Computed values

Li2MgV4B10F2 [R-3m]
functional: r²SCAN
magnetic moment per atom: 0.00 Bohr magnetons per atom

langbeinite-type Cs2Mg2W3O12
functional: r²SCAN
magnetic moment per atom: 0.00 Bohr magnetons per atom

Cu29Se4 [P4mm]
functional: r2SCAN+rVV10
magnetic moment per atom: 0.00 Bohr magnetons per atom

LiNiVO4 [Imma]
functional: r²SCAN
magnetic moment per atom: 0.00 Bohr magnetons per atom

Ca2GaPN4 [I-4]
functional: r²SCAN
magnetic moment per atom: 0.00 Bohr magnetons per atom

MgIn10Se10S6 [R-3m]
functional: r2SCAN+rVV10
magnetic moment per atom: 0.00 Bohr magnetons per atom

Pb3TiO6 [Cmc2_1]
functional: r2SCAN+rVV10
magnetic moment per atom: 0.00 Bohr magnetons per atom

MgZrHgB3 [P-3m1]
functional: r²SCAN
magnetic moment per atom: 0.00 Bohr magnetons per atom

KBa2Si [Cmcm]
functional: r2SCAN+rVV10
remark: the magnetic order is undecided
magnetic moment per atom: 0.17 Bohr magnetons per atom

Ti2VC3 [P6_3/mmc]
functional: PBEsol
magnetic moment per atom: 0.00 Bohr magnetons per atom

Ca2AgGaTe4 [P21/m]
functional: r2SCAN+rVV10
magnetic moment per atom: 0.00 Bohr magnetons per atom

Na9Ba10AgTe10F10 [P-4]
functional: r2SCAN+rVV10
magnetic moment per atom: 0.00 Bohr magnetons per atom